DFT results

Formula, Space group, System, Method, Remark, Result
t-HfO2 (P42/nmc) with 9.38% N on the anion sites and 4.69% compensating O vacancies (per O site), -, fully relaxed Hf32O55N6 supercell, r²SCAN+rVV10, "this method missed its lab check; the cell is held, and may deform if free; functionals disagree widely", mean static permittivity (at fixed strain) 46.2; lowest principal static permittivity (at fixed strain) 25.9; middle principal static permittivity (at fixed strain) 44.9; highest principal static permittivity (at fixed strain) 67.7
RuAl (ruthenium aluminide), Pm-3m, W incorporated on the Al sublattice, r2SCAN, -, relaxation volume (216-site supercell) 3.4 Å³; distance from the defect atom to the nearest Ru atom 2.59 Å; Bader charge of the W defect atom 0.91 e
the gas-phase dissociative ionization e⁻ + Zr(CH2SiMe3)Cl3 → ZrCl3 + CH2SiMe3⁺ (rearranged) + 2 e⁻, -, -, B2GP-PLYP-D3(BJ)//ωB97X-D3(BJ), not checked against measurements, thermochemical threshold energy at 0 K 9.72 eV
a-HfO2, -, "one He atom, lowest-energy site in one cell, centered 2.13 Å from the nearest atom of the pristine glass, shortest contact He–O 2.24 Å", r²SCAN on r²SCAN+rVV10 geometries, not checked against measurements; a learned potential made the glass, "solution energy (from the free gas, negative if bound) 0.66 eV"
silicon-I, -, "substitutional Fe atom, charge -1, spin 5/2, about Td symmetry, nucleus: Si with 4 Si at 2.34 to 2.36 Å, 3.86 Å from the atom with the most spin, mean of 12 alike", HSE06, the isotropic part lacks core polarization, isotropic ²⁹Si hyperfine coupling a -3.63 MHz; axial ²⁹Si hyperfine coupling b (A∥ = a + 2b) -0.67 MHz
adsorbed layer of CH3 on Si-terminated NbSi2(10-12), -, lateral cell area: 1.53 nm², optB88-vdW//rev-vdW-DF2, not checked against measurements; the surface itself rearranges, mean adsorption energy per adsorbate (negative if bound) (6.5 per nm²) -2.36 eV; mean adsorption energy per adsorbate (negative if bound) (7.8 per nm²) -2.23 eV; mean adsorption energy per adsorbate (negative if bound) (9.1 per nm²) -2.09 eV
bilayer of H-WSTe (Te-W-S from the bottom) on WSe2 in AbA BcB stacking, -, "stacking sequence read from the bottom up, capital letters denote anions, lattice-matched by strain", rev-vdW-DF2, not checked against measurements, electrostatic potential step (vacuum above minus below) -1336.1 mV; interlayer shear mode of rigid layers 13.1 cm-1; interlayer breathing mode of rigid layers 24.8 cm-1
Al on Hf's site in amorphous Hf41Si11N48, -, mean over sites, RPBE on r²SCAN geometries, not checked against measurements; a learned potential made the glass, substitution energy (against bulk Al and bulk Hf) 1.63 eV
"dissociative attachment of a free electron to SiHFClBr (gas phase, products SiHClBr⁻ and F)", -, -, PBE0-D3(BJ)//ωB97X-D3(BJ), not checked against measurements, thermochemical threshold energy at 0 K 3.96 eV
zincblende aluminum arsenide, F-43m, "Co incorporated on the Al sublattice, overall spin moment 2 μB when the defect charge is 0, 3 μB when it is -1", DD-r²SCAN + one-dimensional multiphonon theory with HSE06 coupling, "the carrier changes its orbital on the way; from an extrapolated curve; near or past the s-wave limit, so it only shows fast capture; such values missed their lab check badly, and real capture can be far faster", direct multiphonon capture cross-section at 300 K (hole capture at charge -1) 1.1e-14 cm²
a shorted capacitor of tetragonal (P4mm) BaTiO3 (001) between TiC(001) electrodes, -, "16 cation planes thick, ending in TiO2 below and BaO above, rock-salt TiC strained to fit the film, abrupt single-domain model, polarized away from the top interface", r²SCAN+rVV10, not checked against measurements; the electrode is strained by up to 8.2%, out-of-plane strain in the film's middle (relative to the bulk at the same in-plane lattice) -0.1 %
"methylated a-SiO2 representing SiOCH, with surface densities of 2.8 nm⁻² for Si-CH3 and 1.4 nm⁻² for OH", -, "reaction C-H* + RuO4 → C-(RuO4·H)*, slab cell with a surface area of 1.45 nm²", optB88-vdW//r²SCAN+rVV10, r2SCAN+rVV10 missed its lab check on barriers; one patch of a glass that a learned potential made; the slab may have a lower form, transition-state energy (relative to the separated reactants) 0.68 eV
Ru(10-15) with adsorbed cyclo-C(CH2CH3)CH(O)CHCHCHCH, -, -, rev-vdW-DF2, -, net Bader charge on the adsorbate -0.86 e; work function change on adsorption (one adsorbate per 1.35 nm²) -0.73 eV; highest harmonic wavenumber of the adsorbate 3091 cm-1
"breaking of the Si-O bond in a cluster model of SiO2, SiF3-OSi(OH)3, on reaction with H2SO4 in the aqueous phase", -, "microsolvated by 3 additional H2O, c(preassociated etchant) = 1 mol/L, associative path", PBE0-D3(BJ)/SMD//B3LYP-D4, this method missed its lab check; the change with temperature is unreliable, "log10 of the Eyring rate per bond in s⁻¹ (80 °C, 1 mol/L of preassociated etchant) 1.5; log10 of the Eyring rate per bond in s⁻¹ (160 °C, 1 mol/L of preassociated etchant) 1.5"
isolated slab with 3 metal-atom layers built from bulk P21/c Hf0.5Zr0.5O2 in the (001) orientation, -, "interleaved Hf and Zr atomic planes, adsorbate-free", HSE06 on r²SCAN+rVV10 geometries, not checked against measurements; it may have no barrier to the lower form; only metastable; the k-mesh can miss a band edge, "electron affinity (from the bulk band edge, face with the higher vacuum level) 3.06 eV; electron affinity (from the bulk band edge, face with the lower vacuum level) 2.77 eV"
the aqueous cleavage of the Si-N bond of Si(OH)3-NH2 (a cluster model of silicon nitride) by acid hydrolysis with H3O⁺, -, "1 further explicit water, etchant at 1 mol/L, associative path", ωB97M-V/SMD//B3LYP-D4, "this method missed its lab check; with so few waters the separated reactants lie too high, so the etchant seems too reactive; ωB97M-V's Si-N barriers are far below those from measured etch rates", "Gibbs energy barrier at 25 °C (largest rise from the reactants or any minimum reached first) 36.1 kJ/mol; log10 of the Eyring rate per bond in s⁻¹ (25 °C, 1 mol/L of etchant) 6.5"
Ti(0001)-supported Ni5 cluster, -, non-reacted adsorption configuration, r²SCAN+rVV10, this method missed its lab check; the slab's magnetism may be an artefact, energy of the heaped or upright form less the flat-lying form 2.04 eV
polar orthorhombic ZrO2 with Ce substituting for 6.25% of the cations, -, "on a (001) polar-phase template at -2% epitaxial strain, in its own energetically favored orientation, one Zr30Ce2O64 quasirandom configuration", r²SCAN+rVV10, -, mean Bader charge of Ce 2.41 e; mean Bader charge of Zr 2.69 e; mean Bader charge of O -1.34 e
one Na atom on free-standing monolayer 1H-WS2 with one S vacancy in the upper face, -, where it lands from below, r²SCAN+rVV10, -, Bader charge of Na 0.91 e; Hirshfeld moment of Na 0.00 μB; net spin moment 1 μB; shortest Na-S distance 2.73 Å
adsorbed PH2 on Ni–Si-terminated NiSi(010) (lattice constants ordered b < a < c), -, -, rev-vdW-DF2, -, shortest bond from adsorbate P to surface Ni 2.25 Å; shortest bond from adsorbate P to surface Si 2.33 Å; P-H bond length within the adsorbate 1.43 Å
amorphous InGaZnO_x (In/Ga/Zn molar ratio 1/1/4), -, "Zn atom (bonded to 4 O; 3.01 Å from the defect) at interstitial H (charge -1; as H on metal; nearest metals In at 1.8 Å, In at 2.0 Å, Zn at 3.0 Å, Zn at 3.0 Å and Zn at 3.2 Å)", HSE06 on r²SCAN geometries, such values missed their lab check; a learned potential made the glass; usually not the lowest form at this charge; includes a lasting rearrangement of the glass, quadrupole coupling C_Q of ⁶⁷Zn 21.6 MHz
gaseous VBr3, -, name: vanadium tribromide, CCSD(T)//ωB97X-D3(BJ), not checked against measurements, vertical electron affinity 2.67 eV; adiabatic electron affinity 3.08 eV; anion vertical detachment energy 3.61 eV
Au2TiAl, Fm-3m, r2SCAN structure, LAK, the lattice has imaginary phonons at 295 K in one or more functionals, mean Fermi velocity 6.05 ×10⁵ m/s
bare MgO (100) substrate, -, "C atom (bonded to O and W, and to O of the surface) of intact adsorbed W(CO)6, at a coverage of 0.71/nm²", r²SCAN ΔSCF on r²SCAN+rVV10 geometries, "its lab check passed, but had no case like this; less sure, as electrons probably drifted into a level that the hole pulls down", "core-level C 1s binding energy (from the vacuum level of the adsorbate-free surface, calibrated to one measured line) 291.49 eV"
rutile germanium dioxide, P4_2/mnm, "Cu at an interstitial site, in the most stable geometry along its diffusion pathway", r2SCAN, the supercell may bias an open shell's anisotropy; not checked against measurements, "lowest principal value of the elastic dipole (positive if it expands the crystal) (charge +2, Fermi level at the valence band top) 10.8 eV; middle principal value of the elastic dipole (positive if it expands the crystal) (charge +2, Fermi level at the valence band top) 21.6 eV; highest principal value of the elastic dipole (positive if it expands the crystal) (charge +2, Fermi level at the valence band top) 29.6 eV"
gas-phase dissociative ionization e⁻ + InMe2(OH2) → InMe(OH2) + CH3⁺ + 2 e⁻, -, -, ωB97M-V//ωB97X-D3(BJ), not checked against measurements, thermochemical threshold energy at 0 K 10.92 eV
"Y-doped polar orthorhombic (Pca2_1) Hf0.5Zr0.5O2 with Y on 6.25% of cation sites, compensating vacancies on 1.56% and uncompensated vacancies on 3.12% of the O sites", -, "0 GPa, Hf15Zr15Y2O61 quasirandom supercell, single configuration", LDA, not checked against measurements, mean static permittivity (at fixed strain) 23.7; mean optical permittivity 5.82; static permittivity along the long axis a (at fixed strain) 20.3; static permittivity along b (at fixed strain) 24.9; static permittivity along the polar axis c (at fixed strain) 25.9
gaseous Ga(NH3), -, name: amminegallium, binary-encounter-Bethe (BEB) theory on Hartree-Fock orbitals with an ωB97M-V threshold, not checked against measurements, total electron-impact ionization cross section at 8 eV 1.83 Å²; total electron-impact ionization cross section at 10 eV 2.73 Å²; total electron-impact ionization cross section at 12 eV 3.60 Å²; total electron-impact ionization cross section at 15 eV 4.59 Å²; total electron-impact ionization cross section at 20 eV 5.83 Å²; total electron-impact ionization cross section at 30 eV 7.26 Å²
cleavage reaction Si2H6(a) → 2 SiH3(a) on the N(CH3)2-covered Mo(110) facet (2.7 N(CH3)2 per square nanometre), -, lateral cell area: 1.12 nm², r²SCAN+rVV10//rev-vdW-DF2, "the same calculation in rev-vdW-DF2 missed its lab check on clean surfaces' barriers; only an estimate, as no saddle converged; a reactant or product has no intact minimum", reverse activation barrier from the separately adsorbed products 4.86 eV; energy of the transition state relative to the gas-phase reactant -0.25 eV
"dissociative attachment of a free electron to Co(O)H (gas phase, products CoH⁻ and O)", -, -, PBE0-D3(BJ)//ωB97X-D3(BJ), not checked against measurements; a ground state's spin is unsure, thermochemical threshold energy at 0 K 3.23 eV
zincblende indium phosphide, -, "W incorporated on the In sublattice, 1 × 10^20 defects per cm^3, each with charge +1 and 2 unpaired electrons, no phonon scattering by free carriers", HSE06 (partly with r²SCAN force constants) + T-matrix and Boltzmann transport, the same calculation in r2SCAN missed its lab check on dopants that give free carriers; the defect's scattering is probably a little low; leaves out scattering by the defect's spin or reorientation, lattice thermal conductivity at 300 K (free paths limited by boundaries to 20 nm) 4.29 W/(m K); lattice thermal conductivity at 300 K (free paths limited by boundaries to 100 nm) 10.5 W/(m K); lattice thermal conductivity at 300 K (free paths limited by boundaries to 1000 nm) 23.2 W/(m K)
hydroxylated wurtzite ZnO(0001) with 5.6 bridging OH/nm², -, "reaction O-H* + WF6 → O-WF5* + HF (first ligand exchange), lateral cell area of 1.08 nm²", transition-state theory on HSE06-D3(BJ)//r²SCAN+rVV10, r2SCAN+rVV10 missed its lab check on barriers; a higher saddle may lie on the way; a more strongly bound state lies off this path; other bonds change too; the polar slab has an unscreened field, "log10 of the rate constant of crossing the barrier in s⁻¹ (from the adsorbed state, 100 °C) -9.8; log10 of the rate constant of crossing the barrier in s⁻¹ (from the adsorbed state, 200 °C) -5.2; log10 of the rate constant of crossing the barrier in s⁻¹ (from the adsorbed state, 300 °C) -2.3; log10 of the rate constant of crossing the barrier in s⁻¹ (from the adsorbed state, 400 °C) -0.2"